Simulation summary

- CaY2In9 (space group P4/mmm), Ag substituting for In (site 1 of 4), 1 in 18: r²SCAN energy of substitution 0.21 eV
- SrHN (space group Cmcm), (110) surface, 12.0 Å film: HSE slab thickness d between the centres of the outermost atoms 11.20 Å, separation of the closest pair of atoms 1.031 Å
- (0 1 0) Fe3Si4 surface (space group C2/m), 7.2 Å film: MS1 (remark: doubtful: it includes the strain energy of another functional's geometry) surface energy σ 1.91 J/m²
- (0001) Pt7Pd2 surface (space group P-31m), 6.8 Å film: HSE D(E) averaged from about 0.2 eV below to about 0.2 eV above EF 1.031 states/eV per atom
- Hf2CSe (space group P63/mmc), neutral Se-on-C antisite, 32-atom cell, from the pure elements: AM05 (remark: doubtful: it includes the strain energy of another functional's geometry) E_form 1.80 eV
- keatite (silicon(IV) oxide), Cr at the Si position (CrSi) (site 1 of 2), 1 in 12: HSE calculated largest spacing between adjacent energy levels near the Fermi level 4.165 eV, calculated highest occupied to lowest unoccupied eigenvalue gap 4.165 eV, total spin magnetic moment of the cell 2 μ_B, maximum local spin moment 1.603 μ_B; vs experimental value: undoped SiO2 (quartz, P3121): band gap = 9.0 eV (approximate)
- Co3Pd2Ni3 (space group R3m): GGA-PBEsol magnetic moment 0.96 Bohr magnetons per atom
- LaYO2, film with its surfaces parallel to the (11-20) planes, about 13 Å thick (on the ordered crystal's own axes): r²SCAN calculated bandgap energy 0.00 eV
- TaMoCo4Pt2 (space group Amm2), neutral Pt-on-Ta antisite, 32-atom cell: r2SCAN+rVV10 D(E) averaged from about 0.4 eV below to about 0.4 eV above EF 0.624 states/eV per atom, spin polarization near the Fermi level -0.61 %, total spin magnetic moment of the cell 19.61 μ_B, maximum local spin moment 1.636 μ_B
- ordered Mg0.125Zn0.875Se0.125Te0.875 (space group Pmm2): GGA-PBEsol (remark: doubtful) static relative permittivity 11.0
- Y3Ir2Ga9 (space group C2/m), Si at the Ga position (SiGa) (8-fold site), 1 in 18: PET-MAD-S 1.6 (machine-learned potential) energy of substitution 0.22 eV
- V2ZnN (space group P63/mmc): HSE (remark: doubtful: it includes the strain energy of another functional's geometry) formation energy per atom -0.71 eV per atom